With DFT-HSE06, we obtain for CsCu2MoBr8 (space group C2/m) a calculated smallest valence-to-conduction band separation at the same k-point of 0.67 eV.
With DFT-r2SCAN, we obtain for Ba2Ag2In (space group P4/mbm) a R(450 nm) of 44 %, a R(550 nm) of 47 %, a R(633 nm) of 56 % and a R(650 nm) of 57 %.
Calculations on stage-2 lithiated graphite (LiC12) with r2SCAN+rVV10 yield a modulus of rigidity of 116 GPa, a Young's modulus (Y) of 284 GPa, a Poisson's ratio (μ) of 0.22, a volumetric mass density of 2.28 g/cm³, a bulk modulus −V(∂P/∂V) of 61.5 GPa and a universal anisotropy index (5G_V/GR + KV/KR − 6) of 118.
Calculations on Cs2IBr (space group R-3m) with DFT-HSE06 yield a calculated bandgap of 5.00 eV.
With r2SCAN+U shifted to the HSE06 gap, we obtain for BaMn6O12 (space group C2/m) a refractive index at 589 nm in a direction 56° from the a axis of 2.81, a n(589 nm) at 13° from c of 3.01 and a refractive index nb at 589 nm of 3.20.
Calculations on Mn3FePt12 (space group P4/mmm) with DFT-r2SCAN yield a mean atomic volume of 14.9 Å^3/atom.
Calculations on Mg5MnPt6 (space group Immm) with DFT-r2SCAN yield a nearest-neighbour Mg–Pt distance of 2.71 Å and a nearest-neighbour Mn–Pt distance of 2.71 Å.
Calculations on GeSi2As3 (space group C2/m) with r2SCAN+rVV10 yield an effective hole mass for density of states calculations of 2.0 m_0, an effective density of states in the valence band at 300 K of 7.3e+19 cm⁻³ and an energy offset between the first and second valence bands of 0.37 eV.